YLiS2 (space group I41/amd, tetragonal), (001) slab, 11.0 Å thick layer by EV93 -> ionization potential (IP) 4.6 eV
ZnNiRhTa (space group I-4m2, tetragonal) by DFT (r2SCAN) -> lattice parameter a 3.885 angstrom, cell length c 7.248 angstrom, density 12.39 g/cc, avg. NN distance rNN 2.656 angstrom, minimum interatomic distance 2.656 angstrom
Cd2MgO3 (space group Cmc21, orthorhombic), (100) slab, 15.8 Å thick layer by DFT (LDA) -> electron affinity 5.3 eV
CuPd2Pt3 (space group P-3m1, trigonal) by hybrid DFT (HSE06) -> computed band-gap energy 0.0 eV
Al3In3P5Sb (space group Pm, monoclinic), Pb_In (next to 4 P), 1/6 substitution by GAM (remark: doubtful: it includes the strain energy of another functional's geometry) -> substitutional energy 1.4 eV
Cu4Ru2La3 (space group C2/m, monoclinic), (110) slab, 7.8 Å thick layer by optB86b-vdW (remark: doubtful: it includes the strain energy of another functional's geometry) -> specific surface energy 1.3 J/m^2
AuCu2Zn (space group I4/mmm), In substituting for Au, 1 in 8 by r2SCAN+D3(BJ)-ATM (remark: doubtful) -> substitutional energy 0.6 eV
IrNb (space group P4/mmm, tetragonal), (101) slab, 6.9 Å thick layer by DFT (r2SCAN) (remark: doubtful: the cells may differ in a second way, such as a distortion that only some of them made, so their differences needn't come from the stated change) -> E_vac − EF 4.4 eV